| Crystal | Symmetry | Case | Functional | Remark | Result |
|---|---|---|---|---|---|
| In/Ta co-doped tetragonal ZrO2 (P42/nmc) with 12.5% In and 12.5% Ta on the cation sites | - | unstressed, disorder represented by a single Zr24In4Ta4O64 quasirandom cell | PBEsol | not checked against measurements | mean optical permittivity 5.53 |
| SiH3(NMe2) adsorbed on bare Mo(110) | - | coverage 0.89 per nm², intact | RPA@PBEsol//r²SCAN+rVV10 | not checked against measurements; at best metastable, as a reacted form is lower in r2SCAN+rVV10 | adsorption energy (negative if bound) -2.82 eV |
| Zn2SnO4 | P4122 | Ca on Zn's site, on the 4c site with 4 O neighbours at a mean 1.99 Å, with the pure elements as reservoirs | rev-vdW-DF2 with HSE06 band edges | not checked against measurements | formation energy with Fermi level in mid gap -2.94 eV; most stable charge with Fermi level in mid gap 0.00 e |
| SrPd3O4 | Pm-3n | r2SCAN structure | r²SCAN + spin-orbit coupling | it has a gap, or nearly one, in some functional, so may be no metal | mean Fermi velocity 1.79 ×10⁵ m/s |
| a-InGaZnO4 | - | O atom (bonded to 3 In and 1 Ga; 3.26 Å from the defect) at an O vacancy (charge 0; the missing O was bonded to 3 In and 1 Ga; nearest metals In at 1.9 Å, In at 2.0 Å, In at 2.5 Å, Ga at 2.5 Å and Ga at 2.9 Å) | HSE06 on r²SCAN geometries | such values missed their lab check; a learned potential made the glass | quadrupole coupling C_Q of ¹⁷O 2.18 MHz |
| gas-phase dissociative ionization e⁻ + tBuI → tBu + I⁺ + 2 e⁻ | - | parent molecule: tert-butyl iodide | CCSD(T)//ωB97X-D3(BJ) | - | thermochemical threshold energy at 0 K 12.55 eV |
| dried amorphous SiO2 substrate with exposed, strained silicon sites and 1.4 × 10¹⁴ free OH groups per cm² | - | Si atom (bonded to O and 3 C) of intact adsorbed SiMe3(OMe), 0.69 nm⁻² coverage | PBEsol ΔSCF on r²SCAN+rVV10 geometries | its lab check passed, but had no case like this; one small patch, and a learned potential made the glass; the surface is metastable, as it has a lower form | core-level Si 2p3/2 binding energy (from the vacuum level of the adsorbate-free surface, calibrated to one measured line) 107.75 eV; core-level Si 2p3/2 binding-energy shift (relative to the substrate's own line) -0.82 eV |
| layered hexagonal (held flat) AlN with Dy on 4.17% of the cation sites | - | stress-free, one quasi-random Al46Dy2N48 cell | r²SCAN+rVV10 | not checked against measurements | lattice constant a 3.319 Å; lattice constant c 4.194 Å |
| diamond-cubic Ge | Fd-3m | Cu on Ge's site, in its lowest form at each charge | DD-r²SCAN | the spin is unsure | relaxation volume (charge 0) -3.6 Å³; slope of the formation energy with tensile biaxial strain in the (001) plane (charge 0) 22 meV/%; slope of the formation energy with tensile strain under uniaxial stress along [110] (charge 0) 11 meV/% |
| TiO2 (anatase, 8 f.u.) with Mg on 1 of the Ti sites and F on 2 of the O sites | - | minimum-energy configuration among those tried, stress σ = 0, SG Cm, ideal anatase axes a ≤ b | r²SCAN+rVV10 | not checked against measurements; includes local shifts around the defects | mean polar displacement of Ti along a 0.019 Å; mean polar displacement of Ti along b 0.000 Å; mean polar displacement of Ti along c 0.054 Å; ionic polarization from formal charges 8.9 μC/cm² |
| gaseous AgBr | - | name: silver monobromide | ωB97M-V//ωB97X-D3(BJ) | not checked against measurements; includes a large, rough spin-orbit shift | adiabatic ionization energy 9.20 eV |
| the Σ53 (720)[001] symmetric tilt grain boundary in fcc Rh | - | - | LAK + Landauer transport | the same calculation in r2SCAN missed its lab check | specific resistance 0.441 fΩ m²; mean electron reflection probability 51.3 %; Landauer conductance per area 1.162 ×10¹⁵ S/m² |